According to r2SCAN+rVV10 with HSE06 band edges, the point defect P$_{\mathrm{i}}$ in CdI2-type HfS$_{2}$ (remark: a lower state may be missing) has a zero-phonon line for hole capture in charge state -1 of 1.03 eV, a Franck-Condon shift d$_{FC}$ for capture of a hole by a center of charge -1 of 0.44 eV, an avg. phonon energy (h⁺ capture at q = -1) of 29 meV, a lower bound on the Huang–Rhys factor S for hole capture in charge state -1 of 15.0, a classical energy barrier for hole capture by multiphonon emission at charge -1 of 0.20 eV and an emission linewidth at 300 K for hole capture by the -1 charge state of 0.37 eV.
At the r2SCAN+rVV10//rev-vdW-DF2 level, the reaction Ru(C6H6)(tmm)(g) + 4 CH3CH(CH3)OH(g) → Ru(s) + 4 CH3C(CH3)O(g) + 5 C2H4(g) (tmm: trimethylenemethane) (remark: this method missed its lab check, putting depositions too far uphill) shows a ΔE$_{elec}$ of reaction of 2.88 eV, a Gibbs free energy change at 200 °C for gaseous reactants and products each at 1 bar of -1.21 eV, a Gibbs free energy change at 300 °C for gaseous reactants and products each at 1 bar of -1.97 eV and a Gibbs free energy change at 400 °C for gaseous reactants and products each at 1 bar of -2.71 eV.
According to RPBE + dilute-defect thermodynamics, Al3Zr (I4/mmm) (0.2 at.% excess Al, D023 structure) (remark: the same calculation in r2SCAN missed its lab check on diffusion in compounds; a lower path may exist) has an apparent basal-plane diffusion activation energy at 300 °C, Al antisite–vacancy complex mechanism, formation plus migration of 3.05 eV and a Q$_{eff}$ for basal-plane diffusion via divacancies at 300 °C, E$_{f}$ + E$_{m}$ of 3.83 eV.
At the CCSD(T)//ωB97X-D3(BJ) level, the gas-phase dissociative ionization e⁻ + 4-NCC6H4NH2 → C6H6N (SMILES Nc1cc[c]cc1) + CN⁺ + 2 e⁻ (parent molecule: 4-aminobenzonitrile) shows a 0 K thermochemical threshold energy of 19.85 eV.
At the B2GP-PLYP-D3(BJ)//ωB97X-D3(BJ) level, the gas-phase dipolar dissociation e⁻ + MoO$_{2}$Cl$_{2}$(OH$_{2}$) → MoO$_{2}$Cl$_{2}$⁻ + H$_{2}$O⁺ + e⁻ (remark: not checked against measurements) shows a 0 K thermochemical threshold energy of 10.46 eV.
At the r2SCAN level, an O atom (bonded to 2 In, 1 Ga and 1 Zn; 3.49 Å from the defect) at interstitial H (charge -1; as a hydroxyl; nearest metals Ga at 2.5 Å, In at 2.6 Å, Zn at 2.8 Å, Zn at 2.9 Å and In at 3.1 Å) in amorphous-phase InGaZnO$_{4}$ (remark: not checked against measurements; a learned potential made the glass; it may ionize in a larger cell; metals trap two of the electrons, and in HSE06 such forms are almost never as stable as charge +1; without the cell's charged background, about 0.2 eV higher per unit of positive charge; with the core hole its sign may differ) shows an O 1s binding energy shift in the initial-state approximation, relative to the O mean in the pristine film of 0.16 eV and a change in the atom's initial-state O 1s binding energy on introducing the defect of -0.03 eV.
According to HSE06 ΔSCF on r2SCAN+rVV10 geometries, a C atom (in C8H21HfN2; bonded to 3 H and C; one of 4 alike) of the adsorbed product of the step O-Hf(NEt2)3* → O-HfH(NEt2)2* + EtN=CHMe (earlier: Hf(NEt2)4 binds at O-H and loses NEt2 as HNEt2) on α-cristobalite SiO$_{2}$(101) surface with 4.9 single silanol groups per nm² (adsorbate coverage of 0.61 per nm²) (remark: not checked against measurements; the product may have lower forms) has a core-level C 1s binding-energy shift (relative to C bonded to 3 H and C in gaseous Hf(NEt2)4) of 0.03 eV.
At the r2SCAN + a Boltzmann size-effect model level, Mo (Im$\bar{3}$m, no. 229) (no grain boundaries, completely diffuse surface scattering, orientation average) (remark: not checked against measurements) shows an electrical resistivity at T = 295 K for a square cross-section interconnect line with 5 nm width of 17.6 μΩ·cm, an electrical resistivity at T = 295 K for a square cross-section interconnect line with 10 nm width of 11.5 μΩ·cm, an electrical resistivity at T = 295 K for a square cross-section interconnect line with 20 nm width of 8.34 μΩ·cm and an electrical resistivity at T = 295 K for a square cross-section interconnect line with 50 nm width of 6.45 μΩ·cm.
According to r2SCAN+rVV10, the reaction B-O + NH3 → B-NH2 + H-O of one molecule with one B-O bond in borophosphosilicate glass with a 3:2:14 molar ratio of boron to phosphorus to silicon (model composition Si$_{28}$B$_{6}$P$_{4}$O$_{75}$) (in the product state for a representative 1.35 Å B–O bond, attacked B coordinated by 3 O, leaving O by 1 B and 1 Si at 149° to the bond) (remark: the glass is a bond-switching model) has a distance between the attacked B and the leaving O of 2.20 angstrom, an interatomic distance from the attacked B center to the N of the reacting molecule of 1.41 angstrom, a distance of the transferred hydrogen atom from the molecule's nitrogen atom of 3.48 angstrom and an interatomic distance between the departing O and the migrating H of 0.98 angstrom.
At the RPBE on r2SCAN+rVV10 geometries level, a wurtzite-phase Al$_{0.67}$Sc$_{0.33}$N(0001) layer between two aluminum (111) contacts held at the same potential (8 cation planes thick, ordered alloy with zigzag chains of the rarer cation, fcc Al strained to fit the film, abrupt single-domain model, with 1 N removed and 1 O added for each outermost cation at its top interface) (remark: not checked against measurements; an electrode reconstructed; carriers spilled into the film in r2SCAN+rVV10, so barriers and fields reflect a pinned band edge, not the interface) shows a change in mean electron barrier of both interfaces on polarization reversal (P$_{up}$ − P$_{down}$) of -0.69 eV.
According to r2SCAN, a neutral Ta vacancy in Ta2N (P-31m) (rich limits set by the pure elements or spontaneous vacancies, ignoring other compounds) (remark: not checked against measurements) has a formation energy under Ta-rich conditions of 2.55 eV and a formation energy under N-rich conditions of 1.00 eV.
According to r2SCAN+rVV10 on rescaled rev-vdW-DF2 geometries, a single Sn-for-Ni substitution 0.5 Å under the mixed Ni–Si termination of NiSi(111) (indexed with b < a < c) (remark: the same calculation in rev-vdW-DF2 missed its lab check on pure metals; a host atom moved far off its site; reference state: metastable, as a structure with a displaced host atom lies over 1 eV lower) has a seg. energy (ref. like site at depth 4.0 Å, negative favors this site) of -3.37 eV.
At the r2SCAN+rVV10 level, In-doped wurtzite GaN with In on 16.7% of cation sites ((0001) film, -3% epitaxial strain, one Ga$_{40}$In$_{8}$N$_{48}$ SQS supercell) (remark: this method missed its lab check) shows a basal-plane high-frequency permittivity ε$_{∞}$,11, 3 ∥ c of 5.51 and an electronic contribution-only relative permittivity ε$_{∞}$,33, 3 ∥ c of 5.95.
According to r2SCAN, an added Sb atom in a-Si$_{2}$N$_{2}$O (net charge -1, mean of per-cell minimum-energy sites) (remark: a learned potential made the glass; the guest binds to a flaw of the glass in some cells) has a Bader partial charge of antimony of 0.12 e and a net spin moment of 0 Bohr magnetons.
At the r2SCAN level, an In atom (bonded to 5 O; 3.89 Å from the defect) at an O vacancy holding one H (charge +1; as H on metal; the missing O was bonded to 3 In and 1 Zn; nearest metals Zn at 1.8 Å, In at 2.1 Å, In at 2.3 Å, In at 2.6 Å and In at 3.4 Å) in amorphous In-Zn-O with In:Zn = 2:1 (remark: not checked against measurements; a learned potential made the glass; without the cell's charged background, about 0.2 eV higher per unit of positive charge; with the core hole its sign may differ) shows an In 1s binding energy shift in the initial-state approximation, relative to the In mean in the pristine film of -0.13 eV and a change in the atom's initial-state In 1s binding energy on introducing the defect of -0.16 eV.
According to r2SCAN-D4//ωB97X-D3(BJ), the gas-phase dissociative electron attachment e⁻ + SnMe(NH2)3 → Sn(NH2)3 + CH3⁻ (remark: not checked against measurements) has a 0 K thermochemical threshold energy of 2.54 eV.
According to LDA on r2SCAN+rVV10 geometries, an unsupported (001) slab of rutile TiO$_{2}$ (space group P42/mnm) containing 10 cation layers (2×2 surface unit cell, area 84 Å², H$_{2}$O adsorbed on both sides, 8 on each) (remark: the same calculation in r2SCAN+rVV10 missed its lab check) has a γ$_{surf}$ (mean of both faces, relative to the crystal and free H2O at 0 K) of -0.77 J/m² and an integral adsorption energy per H$_{2}$O, starting from the uncovered film (negative for exothermic uptake) of -1.545 eV.
At the RPBE//rev-vdW-DF2 level, CH$_{3}$C(O)CC(CH$_{3}$)O ligand detachment from Rh(CH$_{3}$C(O)CC(CH$_{3}$)O)(CO)$_{2}$* to give Rh(CO)$_{2}$* and CH$_{3}$C(O)CC(CH$_{3}$)O* on the Al/Rh termination of RhAl(110) shows an activation energy (E$_{a}$) relative to the adsorbed reactant state of 0.06 eV.
At the LAK + Boltzmann transport with a constant mean free path level, Ga$_{12}$Lu$_{4}$Pd (Im$\bar{3}$m, no. 229) (r2SCAN-relaxed structure) (remark: not checked against measurements) shows a Δρ$_{⊥}$/ρ$_{0}$ (orbital, averaged over three axes, Bλ = 100 T·nm) of 9.1 %, a Δρ$_{⊥}$/ρ$_{0}$ (orbital, averaged over three axes, Bλ = 1000 T·nm) of 250 %, a longitudinal orbital MR (three-axis average, field × mean free path = 100 T nm) of 5.2 % and a longitudinal orbital MR (three-axis average, field × mean free path = 1000 T nm) of 36 %.
According to transition-state theory on r2SCAN+rVV10, the reaction [C4H9O3P]H* + Hf(NMe2)4 → [C4H9O3P]Hf(NMe2)3* + HNMe2 (Hf(NMe2)4 = tetrakis(dimethylamido)hafnium) at a full inhibitor layer of butylphosphonic acid (bound by BuPO3H2 → PC4H10O3* + ½ H2; 5.4 per nm²) on bare Cu(111) slab (1.48 nm² surface unit cell, gas-phase pressure of 10 Pa) (remark: not checked against measurements; from a constrained structure, not a true saddle; the final products' energy is unknown; with estimated vibrations) has a log10 of the site-normalised net rate (s⁻¹) at 150 °C, parallel reactions not considered of -33.6, a log10 of the site-normalised net rate (s⁻¹) at 250 °C, parallel reactions not considered of -28.2 and a log10 of the site-normalised net rate (s⁻¹) at 350 °C, parallel reactions not considered of -24.5.
According to r2SCAN ΔSCF, an In atom (with a share of the trapped electrons; neighbours O at 2.07, 2.09 and 2.27 Å; nearest metal Zn at 2.45 Å; 4.27 Å from the defect) at interstitial H (charge -1; as a hydroxyl; nearest metals Ga at 2.5 Å, Zn at 2.6 Å, Zn at 2.6 Å, In at 2.6 Å and Zn at 2.7 Å) in amorphous In-Ga-Zn oxide (In:Ga:Zn = 1:1:4) (remark: not checked against measurements; a learned potential made the glass; it may ionize in a larger cell; metals trap two of the electrons, and in HSE06 such forms are almost never as stable as charge +1; without the cell's charged background, about 0.2 eV higher per unit of positive charge) has an In 3d core-level shift (CLS) from the mean In binding energy in the pristine film of -0.75 eV.
At the HSE06 on r2SCAN geometries level, an In atom (bonded to 6 O at 2.13 to 2.28 Å) in amorphous In-Ga-Zn oxide (In:Ga:Zn = 3:1:2) (defect-free, quenched sample 1) (remark: such values missed their lab check, which had only other elements; a learned potential made the glass) shows a C_Q(¹¹⁵In) of 164 MHz.
At the ωB97M-V//ωB97X-D3(BJ) level, O⁺ fragment ion production via e⁻ + ReOF$_{2}$ → ReF$_{2}$ + O⁺ + 2e⁻ in the gas phase (remark: not checked against measurements; unsure, as CCSD(T) disagrees) shows a 0 K thermochemical threshold energy of 20.56 eV.
At the HSE06 on r2SCAN+rVV10 geometries level, polar orthorhombic (Pca21) HfO2 with Gd on 12.5% of the cation sites, Ti on 6.25% of the cation sites and compensating vacancies on 3.12% of the O sites (stress-free, one quasi-random Hf26Gd4Ti2O62 cell, lowest unconstrained path found for polarization reversal in 32 formula units) (remark: not checked against measurements; the polar phase is strongly distorted) shows a ferroelectric switching barrier of 50.3 meV per formula unit.